Computed values

At the PBEsol level, TaGaO4 (F-43m) shows an E_form of -2.36 eV per atom.

According to SevenNet-0 (machine-learned potential), TaV2Pd9 (P-3m1) has an E_form of -0.34 eV per atom.

At the r²SCAN+D3(BJ) level, Ga2In2Te5Se (Cm) shows an E_form of -0.41 eV per atom.

At the r2SCAN level, Co3IrRu2Ta2 (C2/m) shows an E_form of -0.19 eV per atom.

According to optB88-vdW, VCa3N3 (Cmcm) has an E_form of -1.32 eV per atom.

According to HSE06, Ba2KO6At (R-3) has an E_form of -1.64 eV per atom.

At the LDA level, SnPb3Se2S2 (C2/m) shows an E_form of -0.56 eV per atom.

According to r²SCAN-L, MgCd2HgSeTe3 (Cm) has an E_form of -0.57 eV per atom.

At the HSE06 level, NbSi3C3Sn (Pm) shows an E_form of 0.46 eV per atom.

At the PET-OMAD-S (machine-learned potential) level, Al2InN3 (Cmc21) shows an E_form of -1.00 eV per atom.

According to r2SCAN, Zn5CdCaSe7 (R3m) has an E_form of -0.96 eV per atom.

At the r2SCAN level, K3AgTe (P63/m) shows an E_form of -0.67 eV per atom.

According to r2SCAN, Ti3Mo3Si4 (Amm2) has an E_form of -0.63 eV per atom.

According to vdW-DF2, SnHfSe4 (P2/m) has an E_form of -0.76 eV per atom.

At the HSE06 level, AgRu5W2 (Amm2) (remark: doubtful: it includes the strain energy of another functional's geometry) shows an E_form of 0.14 eV per atom.

At the HSE06 level, Al2Fe (Fmmm) shows an E_form of -0.13 eV per atom. Measurements on Al2Fe (P-1) find a formation enthalpy of -18.9 kcal/mol (298 K).

At the PET-OMat-S (machine-learned potential) level, LaCdSi (P63/mmc) shows an E_form of -0.46 eV per atom.

According to TPSS, TaLuN2 (P63/mmc) (remark: doubtful: it includes the strain energy of another functional's geometry) has an E_form of -1.63 eV per atom.

At the PET-OMat-S (machine-learned potential) level, PdSrGe3 (I4mm) shows an E_form of -0.55 eV per atom.

At the mBEEF level, Co5W (P-62m) shows an E_form of 0.10 eV per atom.

According to PBEsol, RhBaGeSi2 (I4mm) has an E_form of -0.63 eV per atom.

According to SevenNet-0 (machine-learned potential), CdPbSSe (C2/m) has an E_form of -0.52 eV per atom.

According to PBEsol, ZnHfSiO5 (C2/c) has an E_form of -2.71 eV per atom.

At the PET-OMAD-S (machine-learned potential) level, ZrZnAg (I4mm) shows an E_form of -0.18 eV per atom.